GGA-PBEsol run on La2GaAl5(010) in Amm2, #38, 13.2 Å thick finished: surface energy γ = 1.26 J m-2
MS-B86bl run on Na4TlI5(010) in Immm, #71, 9.9 Å thick (remark: doubtful: it includes the strain energy of another functional's geometry) finished: surface energy γ = 0.04 J m-2
SOGGA run on RuIrNi2Al4 in R-3m, (11-20) surface, 10.4 Å film (remark: doubtful: it includes the strain energy of another functional's geometry) finished: surface energy γ = 2.04 J m-2
LDA run on SrAuGa2Sn in Imm2, (100) surface, 8.7 Å film (remark: doubtful: it includes the strain energy of another functional's geometry) finished: surface energy γ = 0.91 J m-2
HSE06 run on Zr3Al2 in P42/mnm, (100) surface, 7.6 Å film (remark: doubtful: it includes the strain energy of another functional's geometry) finished: surface energy γ = 2.05 J m-2
SevenNet-0 (machine-learned potential) run on HoIn3 in Pm-3m, (111) surface, 5.3 Å film finished: surface energy γ = 0.59 J m-2
r²SCAN+SOC run on ZrPtIn(110) in F-43m, #216, 9.0 Å thick (remark: doubtful: it includes the strain energy of another functional's geometry) finished: surface energy γ = 1.52 J m-2
GGA-PBEsol run on HfNi6Ge6(10-11) in P6/mmm, #191, 3.8 Å thick finished: surface energy γ = 1.53 J m-2
r²SCAN+SOC run on NbMo6(10-10) in R-3, #148, 10.2 Å thick (remark: doubtful: it includes the strain energy of another functional's geometry) finished: surface energy γ = 3.11 J m-2
LDA run on monoclinic hafnium(IV) oxide(100), 10.0 Å thick (remark: doubtful: it includes the strain energy of another functional's geometry) finished: surface energy γ = 2.02 J m-2
PBEsol+D3(BJ) run on In4AlN5(100) in I-4m2, #119, 3.4 Å thick (remark: doubtful: it includes the strain energy of another functional's geometry) finished: surface energy γ = 1.33 J m-2
r²SCAN+SOC run on Pt7Ag5(100) in P2/m, #10, 11.9 Å thick (remark: doubtful: it includes the strain energy of another functional's geometry) finished: surface energy γ = 1.73 J m-2